Task: estimate the r2SCAN+rVV10 result for one K atom on a perfect GaS monolayer without a substrate (at the transition state for passing through) (remark: the spin state depends on the k-mesh).
Answer: Hirshfeld moment of K 0.01 μB and net spin moment 1 μB

Q: What does r2SCAN+rVV10 give for K (single atom) / free-standing pristine 1L 1H-MoS₂ (where it lands) (remark: the spin state depends on the k-mesh)?
A: The Hirshfeld moment of K is 0.00 μB and the net spin moment is 1 μB.

Q: What does r2SCAN+rVV10 give for K (single atom) / free-standing pristine 1L 1H-WSe₂ (where it lands) (remark: the spin state depends on the k-mesh)?
A: The Hirshfeld moment of K is 0.00 μB and the net spin moment is 1 μB.